First-principles data

1. Ti3HfCN3 (space group P4mm): SevenNet-l3i5 (machine-learned potential) elastic constant C44 134.8 GPa, Poisson's ratio (Hill average) 0.271, longitudinal speed of sound in a polycrystal 7.955 km/s, transverse speed of sound in a polycrystal 4.461 km/s, elastic Debye temperature 677.2 K
2. L21 AlCu2Ti: DFT-LDA elastic constant C44 115.2 GPa, Poisson's ratio (Hill average) 0.319, longitudinal speed of sound in a polycrystal 6.220 km/s, transverse speed of sound in a polycrystal 3.208 km/s, elastic Debye temperature 457.5 K
3. body-centered cubic rubidium: GGA-PBEsol elastic constant C44 2.02 GPa, Poisson's ratio (Hill average) 0.358 [measured: C44 = 1.71 GPa (cubic, single crystal, 170 K), Poisson's ratio = 0.292 (bcc)]
4. trigonal ordered In0.5Sc0.5N (space group P3m1): PET-OMat-S (machine-learned potential) elastic constant C44 48.79 GPa, Poisson's ratio (Hill average) 0.327, longitudinal speed of sound in a polycrystal 6.179 km/s, transverse speed of sound in a polycrystal 3.134 km/s, elastic Debye temperature 421.4 K
5. rhombohedral BInNSb (space group R3m): PET-OMAD-S (machine-learned potential) elastic constant C44 26.33 GPa, Poisson's ratio (Hill average) 0.304, longitudinal speed of sound in a polycrystal 4.896 km/s, transverse speed of sound in a polycrystal 2.596 km/s, elastic Debye temperature 335.9 K
6. cubic Cu2GaSc (space group Fm-3m), same cell size and shape as ScNi2Ga: GGA-PBEsol elastic constant C44 93.76 GPa, Poisson's ratio (Hill average) 0.337, longitudinal speed of sound in a polycrystal 5.662 km/s, transverse speed of sound in a polycrystal 2.809 km/s, elastic Debye temperature 396.6 K
7. matlockite-type BrFSr: PET-OMAD-S (machine-learned potential) elastic constant C44 26.27 GPa, Poisson's ratio (Hill average) 0.275, longitudinal speed of sound in a polycrystal 3.876 km/s, transverse speed of sound in a polycrystal 2.158 km/s, elastic Debye temperature 258.4 K
8. rock-salt LaSb (space group Fm-3m): GGA-PBEsol elastic constant C44 18.00 GPa, Poisson's ratio (Hill average) 0.271, longitudinal speed of sound in a polycrystal 3.915 km/s, transverse speed of sound in a polycrystal 2.195 km/s, elastic Debye temperature 225.4 K [measured: Debye temperature = 211 K]